Computed values

With r2SCAN + spin-orbit coupling, we obtain for hole transport in Pt2LuB (P6222) (remark: The undoped crystal's own electrons and holes change the coefficient by 10 μV/K or more up to 10²¹ per cm³ at 300 K, up to 10²¹ at 600 K and up to 10²¹ at 900 K, and the second set's often at heavier doping and lower temperature too. Those values, of which some even have their sign reversed, hang on the overlap, and on giving electrons and holes the same relaxation time. r2SCAN can close a real gap. HSE06 gives these bands no gap) a Seebeck coefficient at 600 K (doping 1e+18 per cm³) of 5 μV/K, a Seebeck coefficient at 600 K (doping 1e+19 per cm³) of 5 μV/K, a Seebeck coefficient at 600 K (doping 1e+20 per cm³) of 10 μV/K and a Seebeck coefficient at 600 K (doping 1e+21 per cm³) of 33 μV/K.